Crystal	Space group	Case	Functional	Remark	Result
C14 Os2Sc	-	-	DFT (PBEsol)	-	electronic DOS in a window of about ±0.4 eV centered on the Fermi energy 0.890 states/eV per atom
SnSiGe8C2	Cm	-	PBE+D3(BJ)	doubtful: it includes the strain energy of another functional's geometry	formation enthalpy 0.3 eV atom⁻¹
iron monoboride	-	(001) thin film, ca. 8 Å thick, outermost iron exchanged for nickel	DFT (PBEsol)	-	mean distance to the closest neighbouring atom 1.899 Å; vertical distance between the top and bottom atoms 6.832 Å; nearest-neighbour separation between a substitutional atom and the host film 2.016 Å
SnZnSSe	R3m	sheet, 2 layers	HSE06@PBE	doubtful	valence band maximum below the vacuum level 5.6 eV
BiInAg2Li4	#160	neutral vacancy on the Ag sublattice (VAg) (next to 1 Bi, 3 In and 10 Li), 32-atom cell, μ_i = μ_i(pure element)	revPBE+D3(BJ)	doubtful: it includes the strain energy of another functional's geometry	E_form 1.3 eV
AlGaCu	-	(110) thin film, ca. 8 Å thick, outermost aluminum exchanged for zinc	DFT (PBEsol)	-	mean distance to the closest neighbouring atom 2.443 Å; vertical distance between the top and bottom atoms 5.990 Å; nearest-neighbour separation between a substitutional atom and the host film 2.430 Å
zirconium orthogermanate (100) surface	#119	7.7 Å slab	DFT (PBEsol)	-	conduction band minimum below the vacuum level 4.0 eV
AlGaZnO4	#74	-	mBJ	-	calculated widest band gap in the vicinity of the Fermi level 5.200 eV; calculated occupied-unoccupied gap 5.200 eV
Sn3Pb3Ca2	#115	Y substitutional on Ca (YCa) (next to 4 Pb and 8 Sn), 25% Y doping	TPSS	doubtful	electronic DOS in a window of about ±0.4 eV centered on the Fermi energy 0.469 states/eV per atom
V2CdMnO7	#5	-	MACE-MPA-0 (machine-learned potential)	-	arithmetic mean of the Voigt and Reuss shear moduli 27.60 GPa; VRH Young's modulus 75.15 GPa; highest Γ-point phonon frequency of the simulation cell 877.6 cm-1; mixing enthalpy with respect to C2/m Mn2V2O7 and C2/m Cd2V2O7 -0.122 meV/atom; Poisson's ratio from the Hill-averaged bulk and shear moduli 0.361; v_L (polycrystal) 5.605 km s⁻¹
VSc2N3	#164	Cd substitutional on vanadium (Cd_V), 1 in every 4 substituted	PET-OMat-S (machine-learned potential)	-	ΔE_sub 4.4 eV
Ni2CoFe (110) surface	#47	4.0 Å slab	DFT (PBE)	-	work function Φ 5.1 eV